Within hybrid DFT (HSE06), Ag$_2$AlBS$_4$ [I$\bar{4}$] (+1.5% (001) biaxial strain) is found to have a calculated bandgap of 3.22 eV.

BaCu$_2$Sb$_2$ [P4/nmm] was studied in OFR2, where its calculated bandgap equals 0.00 eV.

Ge$_3$N$_2$O$_3$ [Cmcm] was studied in DFT (PBEsol), where its calculated bandgap equals 1.80 eV.

Within hybrid DFT (HSE06), LaPd$_2$Au$_4$ [I4/mmm] is found to have a calculated bandgap of 0.00 eV.